Simulation summary

binary-encounter-Bethe (BEB) theory on Hartree-Fock orbitals with an ωB97M-V threshold predicts that gaseous GeEt (name: ethylgermanium) (remark: not checked against measurements) has a peak total electron-impact ionization cross section of 10.0 Å² and an electron energy at the peak of the ionization cross section of 60 eV.
binary-encounter-Bethe (BEB) theory on Hartree-Fock orbitals with an ωB97M-V threshold predicts that gaseous GaHF (name: fluorohydridogallium) (remark: not checked against measurements) has a peak total electron-impact ionization cross section of 4.30 Å² and an electron energy at the peak of the ionization cross section of 91 eV.
binary-encounter-Bethe (BEB) theory on Hartree-Fock orbitals with an ωB97M-V threshold gives gaseous CF3OO (name: trifluoromethylperoxyl radical) a peak total electron-impact ionization cross section of 6.46 Å².
binary-encounter-Bethe (BEB) theory on Hartree-Fock orbitals with an ωB97M-V threshold gives gaseous B(NH2)2 (name: diamidoboron) (remark: not checked against measurements) a peak total electron-impact ionization cross section of 7.11 Å² and an electron energy at the peak of the ionization cross section of 74 eV.